DFT-r2SCAN run on amorphous InGaZnO4, O atom (bonded to 2 In and 2 Zn; 3.25 Å from the defect) at interstitial H (charge -1; as H on metal; nearest metals Ga at 1.6 Å, Zn at 1.7 Å, In at 2.9 Å, Zn at 3.0 Å and Zn at 3.5 Å) (remark: not checked against measurements; a learned potential made the glass; usually not the lowest form at this charge; includes a lasting rearrangement of the glass; without the cell's charged background, about 0.2 eV higher per unit of positive charge; with the core hole its sign may differ) finished: initial-state O 1s core-level shift (CLS) from the mean O binding energy in the defect-free film = -0.48 eV, initial-state contribution to the O 1s binding energy shift, referenced to the same atom with no defect present = 0.03 eV